Computed values

| Formula | Space group | Case | Functional | Remark | Result |
|---|---|---|---|---|---|
| ScAl2Si | I4/mmm | - | PBEsol | - | average volume per atom 16.4 Å³ per atom |
| zinc tungstate (ZnWO4) | I41/a | - | SCAN | - | calculated minimum vertical band gap 2.508 eV |
| BaMn2Sb2 | I4/mmm | +1% uniaxial strain along [100] | PBEsol | not the ground state | average volume per atom 24.8 Å³ per atom |
| MgSn2P2 | Cmc21 | - | r2SCAN | without LO-TO splitting | maximum zone-center phonon frequency (no LO-TO splitting) 365 cm^-1 |
| Na3Sr3AsSb2 | P-62m | at 1.5 GPa | HSE06 | - | lowest optical-branch frequency at the BZ center (negative for an imaginary mode) 88.66 cm^-1 |
| RbCl2 | I4/mmm | on the lattice of CsCl2 | r2SCAN | - | calculated minimum vertical band gap 3.004 eV |
| ZrSSe | Pnma | - | PET-OMAD-S (machine-learned potential) | - | G_Hill 36.84 GPa; polycrystalline Young's modulus (Hill) 95.52 GPa; Hill-averaged Poisson ratio 0.296; longitudinal wave velocity of the polycrystalline aggregate 4.862 km s⁻¹; polycrystalline shear wave velocity 2.615 km s⁻¹; θD^el 316.2 K |
| Heusler-type trimanganese silicide | - | - | r2SCAN | doubtful; without LO-TO splitting | maximum zone-center phonon frequency (no LO-TO splitting) 380 cm^-1 |